We ran r2SCAN+D3(BJ) on monoclinic C<sub>10</sub>H<sub>4</sub>N<sub>4</sub>S<sub>4</sub> (space group P2<sub>1</sub>/c) and found that its frequency of the lowest Γ-point optical mode (negative values denote imaginary frequencies) is 39.33 cm⁻¹. When cubic AlGaCuAu (space group F-43m) is calculated with HSE06, the frequency of the lowest Γ-point optical mode (negative values denote imaginary frequencies) is 68.78 cm⁻¹.